Task: estimate the HSE06 result for Sc3CoAl3Sn2 (P-62m) (on the lattice of Sc3CoAl3Ge2).
Answer: theoretical energy gap 0.00 eV

Q: What does PET-MAD-S 1.6 (machine-learned potential) give for In$_6$PN$_4$Sb (No. 156)?
A: The E$_{form}$ is 0.00 eV per atom.

Task: estimate the PBEsol result for MgGeAs2 (I-42d) (remark: without LO-TO splitting).
Answer: maximum zone-center phonon frequency (no LO-TO splitting) 288 cm⁻¹

Task: estimate the PET-OMat-S (machine-learned potential) result for Pt9Al2Ga (P-3m1).
Answer: speed of sound (shear waves, polycrystal) 2.111 km/s and elastic Debye temperature θ$_D$ 285.4 K

Task: estimate the r2SCAN result for Zr$_3$Hf$_2$AlC$_2$ (No. 156) (same cell size and shape as Zr$_3$Ta$_2$AlC$_2$).
Answer: room-temperature resistivity 39.6 μΩ-cm

Task: estimate the HSE06 result for TiNbSi4 (F222).
Answer: E$_{form}$ -0.60 eV per atom

Task: estimate the r2SCAN result for Ga2Al2N3P (P3m1) (on the lattice of In2Al2N3P).
Answer: density of electronic states g(E) within roughly 0.2 eV on either side of the Fermi level 0.063 states/eV per atom

Q: What does PBEsol give for YAgS$_2$ (No. 10)?
A: The B$_0$ is 62 GPa.

Task: estimate the HSE06 result for In$_2$AsSb (No. 166).
Answer: density of electronic states g(E) within roughly 0.2 eV on either side of the Fermi level 0.425 states/eV per atom and average Fermi velocity 9.379 10⁵ m/s

Task: estimate the PET-MAD-S 1.6 (machine-learned potential) result for Pb2SeTe (Pmm2) (+0.8% uniaxial strain along [010]) (remark: without LO-TO splitting).
Answer: maximum zone-center phonon frequency (no LO-TO splitting) 87 cm⁻¹

Task: estimate the PBEsol on HSE06 bands with spin–orbit coupling result for AlPS$_4$ (No. 82) ((001) in-plane biaxial strain of -3%).
Answer: directionally averaged electron mobility at 300 K 34.58 cm2/V·s, mean mobility of electrons parallel to the strained plane at T = 300 K 25.89 cm2/V·s, 300 K electron mobility, perpendicular to the plane of strain 51.95 cm2/V·s, p-type carrier mobility at 300 K (orientational average) 19.44 cm2/V·s, mean μ$_p$ within the strained plane at T = 300 K 17.71 cm2/V·s and 300 K hole mobility in the direction normal to the strained plane 22.89 cm2/V·s

Task: estimate the PBEsol result for ZnPbO$_3$ (No. 155).
Answer: E$_{form}$ -1.08 eV per atom